DFT results

crystal	functional	remark	decadic logarithm of the forward rate coefficient in s⁻¹ at 200 °C	decadic logarithm of the forward rate coefficient in s⁻¹ at 300 °C	decadic logarithm of the forward rate coefficient in s⁻¹ at 400 °C	lg(k$_{rev}$/s⁻¹) at 300 °C, site-normalised, unit coverages
bond scission of adsorbed CH$_3$N(C)CH$_2$C(CH$_2$)O that gives CH$_3$N(C)CH$_2$C(CH)O* and H* on nickel (111)	harmonic transition-state theory on optB88-vdW//rev-vdW-DF2	the same calculation in rev-vdW-DF2 missed its lab check on barriers	7.2	8.2	9.0	8.3
the reaction CH3C(C)C(C)CH* → CH3CC* + CHCC* on Ru(10-11)	harmonic transition-state theory on RPBE//rev-vdW-DF2	-	5.2	6.6	7.7	0.9